crystal	symmetry	method	remark	result
InGaAlSb3	#156	DFT-PBEsol	doubtful	elastic stiffness constant C44 22.58 GPa; ν_VRH 0.295; Vickers hardness HV from an empirical formula 3.476 GPa; longitudinal sound velocity vl (polycrystalline) 3.913 km/s; polycrystalline transverse sound velocity 2.108 km/s; ΘD (elastic) 223.5 K
Zr2Rh4AlBi	#166	PET-OMAD-S (machine-learned potential)	-	elastic stiffness constant C44 26.53 GPa; ν_VRH 0.395; longitudinal sound velocity vl (polycrystalline) 4.320 km/s; polycrystalline transverse sound velocity 1.802 km/s; ΘD (elastic) 237.3 K
RbLaSn2O6	P4/mmm	MACE-MPA-0 (machine-learned potential)	-	elastic stiffness constant C44 77.31 GPa; ν_VRH 0.253; longitudinal sound velocity vl (polycrystalline) 6.182 km/s; polycrystalline transverse sound velocity 3.555 km/s; ΘD (elastic) 487.9 K
AlGa2P3	#156	GFN1-xTB (tight binding)	-	elastic stiffness constant C44 33.92 GPa; ν_VRH 0.268; Vickers hardness HV from an empirical formula 5.748 GPa; longitudinal sound velocity vl (polycrystalline) 6.080 km/s; polycrystalline transverse sound velocity 3.425 km/s; ΘD (elastic) 404.1 K
MgCdZnO3	P3m1	MACE-MPA-0+D3(BJ) (machine-learned potential)	-	elastic stiffness constant C44 20.95 GPa; ν_VRH 0.379; longitudinal sound velocity vl (polycrystalline) 5.395 km/s; polycrystalline transverse sound velocity 2.386 km/s; ΘD (elastic) 337.2 K
CaLiNiP2	I-4m2	MACE-MPA-0 (machine-learned potential)	-	elastic stiffness constant C44 59.97 GPa
zirconium silicon selenide (ZrSiSe)	#129	PET-MAD-S 1.6 (machine-learned potential)	-	elastic stiffness constant C44 86.62 GPa; ν_VRH 0.204; longitudinal sound velocity vl (polycrystalline) 5.602 km/s; polycrystalline transverse sound velocity 3.416 km/s; ΘD (elastic) 422.7 K
Al3As2P	P3m1	PET-MAD-S 1.6+D3(BJ) (machine-learned potential)	-	elastic stiffness constant C44 37.08 GPa; ν_VRH 0.259; Vickers hardness HV from an empirical formula 6.384 GPa; longitudinal sound velocity vl (polycrystalline) 6.248 km/s; polycrystalline transverse sound velocity 3.565 km/s; ΘD (elastic) 422.4 K